Computed values

[r²SCAN] MoAlB4 [Immm, orthorhombic], F-for-B substitution (FB), 1 of 16 replaced: density of states within about 0.4 eV of the Fermi level = 0.245 states/eV per atom
[vdW-DF2] TiNi [Immm]: density of states within about 0.4 eV of the Fermi level = 1.167 states/eV per atom